{"compound": "GeV2O4", "space_group": "Fd-3m", "system": "start: HSE06", "method": "DFT (HSE06)", "Eg (HSE06 starting point for G₀W₀) [eV]": 2.00}
{"compound": "V2AlFeNi2O8", "space_group": "C2/m", "system": "start: HSE06", "method": "DFT (HSE06)", "Eg (HSE06 starting point for G₀W₀) [eV]": 2.12}
{"compound": "In3MoO6", "space_group": "R3", "system": "start: HSE06", "method": "DFT (HSE06)", "Eg (HSE06 starting point for G₀W₀) [eV]": 0.94}
{"compound": "HgNi3O4", "space_group": "P-3m1", "system": "start: HSE06", "method": "DFT (HSE06)", "Eg (HSE06 starting point for G₀W₀) [eV]": 1.60}
{"compound": "CuCa2O3", "space_group": "Immm", "method": "DFT (HSE06)", "Eg (HSE06 starting point for G₀W₀) [eV]": 3.36}
{"compound": "CuMn(CO3)2", "space_group": "P-1", "system": "start: HSE06", "method": "DFT (HSE06)", "Eg (HSE06 starting point for G₀W₀) [eV]": 2.69}
{"compound": "VGaFe2O6", "space_group": "R3", "system": "start: HSE06", "method": "DFT (HSE06)", "Eg (HSE06 starting point for G₀W₀) [eV]": 1.92}
{"compound": "Cu3SiO4", "space_group": "I-42m", "method": "DFT (HSE06)", "Eg (HSE06 starting point for G₀W₀) [eV]": 1.23}
{"compound": "CuSrO2", "space_group": "Cmcm", "method": "DFT (HSE06)", "Eg (HSE06 starting point for G₀W₀) [eV]": 3.33}
{"compound": "HgCuO2", "space_group": "C2/m", "system": "start: HSE06", "method": "DFT (HSE06)", "Eg (HSE06 starting point for G₀W₀) [eV]": 2.50}
{"compound": "Ag3Mn(NO3)F6", "space_group": "P1", "system": "start: HSE06", "method": "DFT (HSE06)", "Eg (HSE06 starting point for G₀W₀) [eV]": 3.11}
{"compound": "Ni4ZnO8", "space_group": "R-3m", "method": "DFT (HSE06)", "Eg (HSE06 starting point for G₀W₀) [eV]": 1.50}
{"compound": "Ag2Co(SO4)F3", "space_group": "P1", "system": "start: HSE06", "method": "DFT (HSE06)", "Eg (HSE06 starting point for G₀W₀) [eV]": 1.99}
{"compound": "VIn2MgLi2O6", "space_group": "C2/m", "system": "start: HSE06", "method": "DFT (HSE06)", "Eg (HSE06 starting point for G₀W₀) [eV]": 1.39}
{"compound": "CrAlCuO4", "space_group": "C2/c", "system": "start: HSE06", "method": "DFT (HSE06)", "Eg (HSE06 starting point for G₀W₀) [eV]": 2.51}
{"compound": "VSnInNa3O6", "space_group": "C2", "system": "start: HSE06", "method": "DFT (HSE06)", "Eg (HSE06 starting point for G₀W₀) [eV]": 1.15}